Cr2 Na2 Se6 V1 (C2/m, no. 12) by r2SCAN meta-GGA => net magnetic moment 0.6 μB per atom
Mn1 Rh2 Zn1 (P4/mmm, no. 123) by r2SCAN meta-GGA => net magnetic moment 0.0 μB per atom
As6 Ca3 Pa2 Pu1 (C2/m, no. 12) by r2SCAN+rVV10 => net magnetic moment 0.5 μB per atom
Co1 Ga5 Ni4 (P4/mmm, no. 123) by r2SCAN meta-GGA => net magnetic moment 0.1 μB per atom
NaTlOsCl6 (C2) by r2SCAN+rVV10 => net magnetic moment 0.0 μB per atom
Be2 H8 Mg1 Pu1 (P3̄, no. 147) by r2SCAN meta-GGA => net magnetic moment 0.5 μB per atom
K3 Mn1 S6 Sc2 (C2/m, no. 12) by r2SCAN meta-GGA => net magnetic moment 0.0 μB per atom
Co3 Ga8 Sc3 (Immm, no. 71) by r2SCAN meta-GGA => net magnetic moment 0.0 μB per atom